Au4InSnSb2 [I4/mmm], point defect Ag_Au (next to 2 In, 2 Sb and 2 Sn), 1 in 16 / HISS / density of states within about 0.4 eV of the Fermi energy: 0.396 states/eV per atom
Sc4NbCo5 (110) [P4/mmm], 8.7 Å film / DFT (PBEsol) / theoretical energy gap: 0.0 eV
SnPt2O6 [C2/m], atomically thin sheet, 2 layers / rVV10 (remark: doubtful) / electron effective mass: 1.11 m0
Ti2V2C3 (010) [C2/m], 6.0 Å film / hybrid DFT (HSE06) (remark: doubtful) / electron work function: 3.3 eV
Au5Cu, (010) thin film, about 8 Å thick ({11-20} on the underlying hexagonal axes), with Li for the outermost Au / DFT (PBEsol) / density of states within about 0.2 eV of the Fermi energy: 0.364 states/eV per atom
Hf4PdCu [Cmmm] / MS-PBEl / density of states within about 0.4 eV of the Fermi energy: 0.620 states/eV per atom
FeCoPt (100) [Imm2], 3.9 Å film / DFT (PBEsol) / net spin moment: 1.8 Bohr magnetons per atom
orthorhombic indium orthovanadate, point defect Ga_V, 1 in 6 / DFT (r2SCAN) / total spin magnetic moment of the cell: 2 μ_B / largest atomic spin magnetic moment: 0.790 μ_B
PtNi3 [C2/m] / SCAN+rVV10 / density of states within about 0.2 eV of the Fermi energy: 0.492 states/eV per atom / average v_F: 4.935 10⁵ m/s / spin polarisation in the vicinity of the Fermi level: -26.11 % / largest atomic spin magnetic moment: 0.963 μ_B
Sn7Si5 [Pm], Ga substituting for Si (site 4 of 5), 1 in 10 / hybrid DFT (HSE06) / theoretical widest band gap in the vicinity of the Fermi level: 0.340 eV / theoretical highest occupied to lowest unoccupied eigenvalue gap: 0.000 eV
PbSnSSe [Pm], atomically thin sheet, 1 layer / DFT (LDA) / theoretical energy gap: 0.9 eV
Pd2Ni [C2/m], point defect Au_Pd (12-fold site), 1 in 24 / DFT (PBEsol) / ΔE_sub: 0.0 eV
Ga2SeSTe [Cc] / SG4 / electron effective mass: 0.35 m0
Au3AgIn5 [I-4m2], (100) surface, 6.9 Å film / DFT (PBEsol) / theoretical energy gap: 0.0 eV
rock-salt scandium monosulphide [Fm-3m], point defect Ni_Sc, 1 in 16 / DFT (r2SCAN) / density of states within about 0.4 eV of the Fermi energy: 0.499 states/eV per atom
BaTi4O6 [P4/mmm], point defect V_Ti[0] (5-fold site), 33-atom cell / DFT (r2SCAN) / average outward displacement of the defect's nearest neighbors: 0.190 Å / largest displacement of a host atom: 0.297 Å
In2GaP2As [Cm], (010) surface, 10.2 Å film / PBEsol+D3(BJ) / IP: 5.1 eV
Ir3Al4 [R-3m], (0001) surface, 20.2 Å film / hybrid DFT (HSE06) / density of states within about 0.2 eV of the Fermi energy: 0.377 states/eV per atom
ZrPt6Ag [P4/mmm] / DFT (PBEsol) / density of states within about 0.4 eV of the Fermi energy: 0.788 states/eV per atom
Li2ZnSiSeSTe2 [P1] / DFT (PBEsol) / enthalpy of formation: -0.7 eV/atom
SrPd2Al (010) [Pmmn], 13.8 Å film / mBEEF / electron work function: 3.6 eV
K2Li2HfSe4 [C2/m], (010) surface, 8.0 Å film / r2SCAN+rVV10+SOC (remark: doubtful: it includes the strain energy of another functional's geometry) / E_surf: 0.5 J m⁻²
bismuth(III) telluride (Bi2Te3), point defect V_Te[0] (site 3 of 3) in a sheet, 30-atom cell / r2SCAN+D3(BJ) / electron affinity (EA): 4.1 eV
YRhAl5 [P4/mmm], Cd substituting for Al (12-fold site), 5% Cd / MS1 / density of states within about 0.4 eV of the Fermi energy: 0.263 states/eV per atom
KRbReBr6 [F-43m] / DFT (LDA) (remark: not the ground state; doubtful: the cell and its end members may not have kept one structure) / mixing energy relative to Rb2ReBr6 and K2ReBr6 in the Fm-3m structure: 0.416 meV atom⁻¹
MgSc2MnO6 [R-3], point defect Na_Mg, 1 in 4 / DFT (r2SCAN) / total spin magnetic moment of the cell: 11 μ_B / largest atomic spin magnetic moment: 2.615 μ_B
W2Mo2Co (010) [Cm], 4.7 Å film / PBEsol+DMFT / theoretical energy gap: 0.0 eV
Y2Fe2Ga [P2/m] / DFT (PBEsol) / θ_D from the mean sound velocity: 316.2 K
Ba2Au3Si [Pmm2], point defect V_Au[0] (next to 2 Si), 24-atom cell / DFT (PBEsol) / density of states within about 0.4 eV of the Fermi energy: 0.586 states/eV per atom
BaCuAlSi2 (100) [I-4m2], 6.5 Å film / DFT (r2SCAN) / electron work function: 3.7 eV
Ni2Zr3Ge4 (010) [C2/m], 8.0 Å film / DFT (r2SCAN) / density of states within about 0.2 eV of the Fermi energy: 0.464 states/eV per atom
Y2PdCu3Ga4 [C222], Si substituting for Ga (site 3 of 3), 1 in 12 / DFT (PBEsol) / density of states within about 0.4 eV of the Fermi energy: 0.488 states/eV per atom